Simulation summary

* α-cristobalite SiO2(101) surface with a single-silanol density of 4.9 nm⁻², reaction O-Si(OEt)3* + H2O → O-Si(OH)(OEt)2* + EtOH (co-reactant's ligand exchange; following O-H* + Si(OEt)4 → O-Si(OEt)3* + EtOH; the grafted Si is bonded to one O of the surface), slab model with a 1.63 nm² lateral cell: ωB97M-V//r²SCAN+rVV10 with a CCSD(T) cluster correction (remark: not checked against measurements) adsorption energy prior to reaction, negative for binding -0.67 eV, reaction energy after desorption of the gaseous product, relative to the separated reactants 0.32 eV, energy change from separated reactants to products still adsorbed on the surface -0.04 eV, ΔE_des of the gaseous product 0.36 eV
* orthorhombic LaTe2 in #28, after r2SCAN structural relaxation, unit cell with b < a < c: LAK + Boltzmann transport with a constant relaxation time (remark: the same calculation in r2SCAN missed its lab check on Hall coefficients for a constant mean free path; without dispersion, so weakly bound layers or chains may lie too far apart; its Fermi surface is small, so slight doping could change this greatly; so anisotropic that a polycrystal's value can lie far from the mean) ordinary R_H (B ∥ a, B → 0, 295 K) -882 ×10⁻¹⁰ m³/C, weak-field ordinary Hall coefficient at 295 K with the magnetic field along the b axis -436 ×10⁻¹⁰ m³/C, ordinary weak-field Hall coefficient at 295 K with the field along the c axis (negative for electron-like carriers) 130 ×10⁻¹⁰ m³/C, orientationally averaged weak-field ordinary Hall coefficient at 295 K -396 ×10⁻¹⁰ m³/C